Simulation summary

[ωB97M-V//ωB97X-D3(BJ)] gas-phase dipolar dissociation e⁻ + W(C2H4)(CO)5 → W(CO)5⁻ + C2H4⁺ + e⁻ (remark: not checked against measurements): thermochemical threshold energy at 0 K = 9.64 eV
[HSE06 ΔSCF on r2SCAN+rVV10 geometries] hydroxylated monoclinic HfO2(-111), with 2.3 terminal OH and 2.3 bridging OH per nm², N atom (in C4H12HfN2; bonded to 2 C and Hf, and to Hf of the surface) of the adsorbed product of the step O-H* + O-Hf(NMe2)3* → (O)2Hf(NMe2)2* + HNMe2 (earlier: Hf(NMe2)4 binds at O-H and loses NMe2 as HNMe2), coverage 0.76 per nm² (remark: its lab check passed, but had no case like this; the product may have lower forms): core-level N 1s binding energy (from the vacuum level of the adsorbate-free surface, calibrated to one measured line) = 403.15 eV
[RPBE//r2SCAN+rVV10] NiCl2 bulk in R-3m, etch reaction NiCl2(s) + 2 SMe2(g) → NiCl2(SMe2)2(g) (remark: only r2SCAN+rVV10 has a lab check's verdict; another spin state is close in energy): overall reaction energy per atom removed = -0.38 eV
[harmonic transition-state theory on optB88-vdW//rev-vdW-DF2] CF3C(O)O(ads) → CF2C(O)O(ads) + F(ads) on the Ru(0001) surface (remark: the same calculation in rev-vdW-DF2 missed its lab check on barriers): log10 of the forward rate constant in s⁻¹ (200 °C) = 3.1, log10 of the forward rate constant in s⁻¹ (300 °C) = 4.9, log10 of the forward rate constant in s⁻¹ (400 °C) = 6.1, log10 of the backward rate constant in s⁻¹ (300 °C, per site at unit coverages) = 1.2
[HSE06 on r2SCAN geometries] ZnO (P63mc) at a doping level of 2.6×10²¹ cm⁻³ (6.25% substitution of Zn by Be), without spin-orbit coupling, periodic arrangement of neutral dopant atoms, undoped bulk r2SCAN cell dimensions (remark: not checked against measurements): number of free carriers per dopant in the host's bands = 0.00, calculated band gap of the undoped host = 2.514 eV, calculated gap between the doped cell's filled and empty bands (at the sampled k-points) = 2.603 eV
[ωB97M-V//r2SCAN+rVV10] fluorinated α-Al2O3(0001) with 15.3 F/nm², reaction Al* + F* + SiCl4(g) → AlCl* + SiFCl3(g) at a top Al atom (originally bonded to 3 O and 3 F), surface unit cell of 1.37 nm² (remark: not checked against measurements): reaction energy of the ligand's uptake = 0.55 eV
[RPBE//rev-vdW-DF2] reaction 2 RuCp2(g) + 3 SiH2I2(g) → Ru2Si3(s) + 10 C2H2(g) + 3 H2(g) + 3 I2(g) (remark: this method missed its lab check, putting depositions too far uphill): electronic reaction energy = 20.28 eV, reaction free energy with each gas at 1 bar (200 °C) = 11.18 eV, reaction free energy with each gas at 1 bar (300 °C) = 9.49 eV, reaction free energy with each gas at 1 bar (400 °C) = 7.78 eV
[RPBE//r2SCAN+rVV10] amorphous SiO2 with 4.1 F per nm², etch step (*O)SiF3 + CF2(g) → SiF3-CF2-*O (CF2 inserting into the Si-O back bond; once the site has reacted with 1 HF), at a site with one Si that starts bonded to F at 1.56, F at 1.57, F at 1.57 and O at 1.61 Å, whose 1.61 Å bond breaks, 1.45 nm² cell (remark: r2SCAN+rVV10 missed its lab check on barriers; one patch of a glass that a learned potential made; one site of one small amorphous model; the surface is metastable, as it has a lower form): activation barrier (from the adsorbed state) = 1.02 eV, transition-state energy (relative to the separated reactants) = 1.08 eV, reverse barrier = 1.44 eV, overall barrier (largest rise from any state to a later one) = 1.08 eV
[GGA-PBEsol] P_Si substitutional defect at the coincidence-site-lattice interface of Si-terminated CoSi2(111) and Ti(0001), areal solute density 1/0.86 nm⁻², commensurate 7:12 surface cells, θ = 10.9°, ε(Ti) = -2.2%, -2.2% (remark: the same calculation in r2SCAN missed its lab check; an idealized interface, with no sites tried inside the Ti; the partner has distorted; the fracture surfaces are metastable; the interface was relaxed in a higher electronic state; the conductor would break within itself first): Rice-Wang change in the work of separation per solute atom (negative if embrittling) (solute on the Ti fracture surface) = 0.11 eV
[r2SCAN+rVV10] short-circuited Al(001)/BaTiO3(001)/Al(001) capacitor with a tetragonal P4mm film, 17 cation planes thick, ending in BaO, fcc Al strained to fit the film, abrupt single-domain model (remark: not checked against measurements; an electrode reconstructed): out-of-plane strain in the film's middle (relative to the bulk at the same in-plane lattice) = -0.9 %
[r2SCAN+rVV10] a free-standing (-101) film of 16 cation layers cut from monoclinic (P21/c) ZrO2, bare (remark: not checked against measurements): mean bond length of O bound to 2 cations (at the surface) = 2.00 Å, mean Bader charge of O bound to 2 cations (at the surface) = -1.29 e, mean bond length of O bound to 3 cations (at the surface) = 2.11 Å, mean Bader charge of O bound to 3 cations (at the surface) = -1.31 e
[B2GP-PLYP-D3(BJ)//ωB97X-D3(BJ)] the gas-phase dissociative electron attachment e⁻ + ZnCl2 → ZnCl⁻ + Cl (remark: not checked against measurements): thermochemical threshold energy at 0 K = 2.21 eV